Simulation summary

gaseous WHF2, name: difluorohydridotungsten | binary-encounter-Bethe (BEB) theory on G0W0 levels//ωB97X-D3(BJ) (remark: not checked against measurements; a ground state's spin is unsure) | peak total electron-impact ionization cross section 8.09 Å² | electron energy at the peak of the ionization cross section 88 eV
gaseous BF(OH2), name: aquafluoroboron | binary-encounter-Bethe (BEB) theory on G0W0 levels//ωB97X-D3(BJ) (remark: this method missed its lab check) | peak total electron-impact ionization cross section 5.50 Å²
gaseous SiCl(NH2)3, name: triaminochlorosilane | binary-encounter-Bethe (BEB) theory on G0W0 levels//ωB97X-D3(BJ) (remark: this method missed its lab check) | peak total electron-impact ionization cross section 14.8 Å²
gaseous TaH2Cl2, name: dichlorodihydridotantalum | binary-encounter-Bethe (BEB) theory on G0W0 levels//ωB97X-D3(BJ) (remark: not checked against measurements) | peak total electron-impact ionization cross section 12.6 Å² | electron energy at the peak of the ionization cross section 66 eV
gaseous ClO3, name: chlorine trioxide | binary-encounter-Bethe (BEB) theory on Hartree-Fock orbitals with an ωB97M-V threshold (remark: this method missed its lab check) | peak total electron-impact ionization cross section 5.81 Å²
gaseous Ni(C2H4), name: (ethylene)nickel | binary-encounter-Bethe (BEB) theory on G0W0 levels//ωB97X-D3(BJ) (remark: not checked against measurements) | peak total electron-impact ionization cross section 11.7 Å² | electron energy at the peak of the ionization cross section 86 eV
gaseous YCl3(thf), name: trichloro(tetrahydrofuran)yttrium | binary-encounter-Bethe (BEB) theory on G0W0 levels//ωB97X-D3(BJ) (remark: not checked against measurements) | peak total electron-impact ionization cross section 26.7 Å² | electron energy at the peak of the ionization cross section 72 eV
gaseous MoMe5, name: pentamethylmolybdenum | binary-encounter-Bethe (BEB) theory on G0W0 levels//ωB97X-D3(BJ) (remark: not checked against measurements) | peak total electron-impact ionization cross section 24.0 Å² | electron energy at the peak of the ionization cross section 68 eV
gaseous SnCl2(NHMe2), name: dichloro(dimethylamine)tin | binary-encounter-Bethe (BEB) theory on G0W0 levels//ωB97X-D3(BJ) (remark: this method missed its lab check) | peak total electron-impact ionization cross section 20.1 Å²
gaseous Zn(NEtMe)2, name: bis(ethylmethylamido)zinc | binary-encounter-Bethe (BEB) theory on Hartree-Fock orbitals with an ωB97M-V threshold (remark: this method missed its lab check) | peak total electron-impact ionization cross section 23.8 Å²
gaseous InF2I, name: difluoroiodoindium | binary-encounter-Bethe (BEB) theory on Hartree-Fock orbitals with an ωB97M-V threshold (remark: this method missed its lab check) | peak total electron-impact ionization cross section 9.58 Å²
gaseous GaH2(NEtMe), name: (ethylmethylamido)dihydridogallium | binary-encounter-Bethe (BEB) theory on Hartree-Fock orbitals with an ωB97M-V threshold (remark: this method missed its lab check) | peak total electron-impact ionization cross section 14.1 Å²
gaseous CHClBrI, name: bromochloroiodomethane | binary-encounter-Bethe (BEB) theory on Hartree-Fock orbitals with an ωB97M-V threshold (remark: this method missed its lab check) | peak total electron-impact ionization cross section 14.0 Å²
gaseous In(NH2)(NHtBu)2, name: amidobis(tert-butylamido)indium | binary-encounter-Bethe (BEB) theory on Hartree-Fock orbitals with an ωB97M-V threshold (remark: this method missed its lab check) | peak total electron-impact ionization cross section 31.9 Å²
gaseous Ge(vinyl)3, name: trivinylgermanium | binary-encounter-Bethe (BEB) theory on Hartree-Fock orbitals with an ωB97M-V threshold (remark: this method missed its lab check) | peak total electron-impact ionization cross section 18.0 Å²
gaseous InMeCl, name: chloro(methyl)indium | binary-encounter-Bethe (BEB) theory on Hartree-Fock orbitals with an ωB97M-V threshold (remark: this method missed its lab check) | peak total electron-impact ionization cross section 10.4 Å²
gaseous SnFBr3, name: tribromofluorotin | binary-encounter-Bethe (BEB) theory on Hartree-Fock orbitals with an ωB97M-V threshold (remark: this method missed its lab check) | peak total electron-impact ionization cross section 14.6 Å²
gaseous SiF2(NMe2), name: (dimethylamido)difluorosilicon | binary-encounter-Bethe (BEB) theory on Hartree-Fock orbitals with an ωB97M-V threshold (remark: this method missed its lab check) | peak total electron-impact ionization cross section 11.4 Å²
gaseous SnMe3(SiMe3), name: trimethyl(trimethylsilyl)tin | binary-encounter-Bethe (BEB) theory on G0W0 levels//ωB97X-D3(BJ) (remark: this method missed its lab check) | peak total electron-impact ionization cross section 28.0 Å²
gaseous GaH3(thf), name: trihydrido(tetrahydrofuran)gallium | binary-encounter-Bethe (BEB) theory on Hartree-Fock orbitals with an ωB97M-V threshold (remark: this method missed its lab check) | peak total electron-impact ionization cross section 15.1 Å²
gaseous HfCl3I, name: trichloroiodohafnium | binary-encounter-Bethe (BEB) theory on G0W0 levels//ωB97X-D3(BJ) (remark: not checked against measurements) | peak total electron-impact ionization cross section 19.1 Å² | electron energy at the peak of the ionization cross section 64 eV
gaseous ZnEt, name: ethylzinc | binary-encounter-Bethe (BEB) theory on Hartree-Fock orbitals with an ωB97M-V threshold (remark: this method missed its lab check) | peak total electron-impact ionization cross section 9.11 Å²
gaseous AlMe(NHMe), name: methyl(methylamido)aluminium | binary-encounter-Bethe (BEB) theory on G0W0 levels//ωB97X-D3(BJ) (remark: this method missed its lab check) | peak total electron-impact ionization cross section 12.6 Å²
gaseous SiH3(iPr), name: isopropylsilane | binary-encounter-Bethe (BEB) theory on G0W0 levels//ωB97X-D3(BJ) (remark: this method missed its lab check) | peak total electron-impact ionization cross section 13.4 Å²